Simulation summary

Crystal	Case	Theory	Remark	Result
freestanding (100)-oriented tetragonal ZrO2 (P42/nmc) thin film with a thickness of 16 cation layers	orientation given in the axes of a 3.6 × 3.6 × 5.2 Å cell, both faces clean	r2SCAN+rVV10	not checked against measurements	mean bond length in cation layer 1 (counted from the surface, mean of both faces) 2.116 Å; mean bond length in cation layer 2 (counted from the surface, mean of both faces) 2.148 Å; mean bond length in cation layer 3 (counted from the surface, mean of both faces) 2.116 Å; mean bond length in cation layer 4 (counted from the surface, mean of both faces) 2.156 Å; mean bond length in cation layer 5 (counted from the surface, mean of both faces) 2.145 Å; mean bond length in cation layer 6 (counted from the surface, mean of both faces) 2.158 Å
slab model of the cubic HfO2 (110) surface (Fm-3m, free-standing, 8 cation layers)	bare surfaces	r2SCAN+rVV10	not checked against measurements; the film left that phase as it relaxed, and what it became depends on the search	mean bond length in cation layer 1 (counted from the surface, mean of both faces) 2.096 Å; mean bond length in cation layer 2 (counted from the surface, mean of both faces) 2.124 Å; mean bond length in cation layer 3 (counted from the surface, mean of both faces) 2.104 Å; mean bond length in cation layer 4 (counted from the surface, mean of both faces) 2.126 Å
free-standing (111) slab of polar orthorhombic (Pca21) Hf0.5Zr0.5O2 with 5 cation layers	P_s along c, interleaved Hf and Zr atomic layers, double-sided H2O adsorption, 6 per side per 45 Å² cell	r2SCAN+rVV10	not checked against measurements	mean bond length in cation layer 1 (counted from the polarization's positive face) 2.128 Å; mean bond length in cation layer 2 (counted from the polarization's positive face) 2.130 Å; mean bond length in cation layer 3 (counted from the polarization's positive face) 2.131 Å; mean bond length in cation layer 4 (counted from the polarization's positive face) 2.130 Å; mean bond length in cation layer 5 (counted from the polarization's positive face) 2.136 Å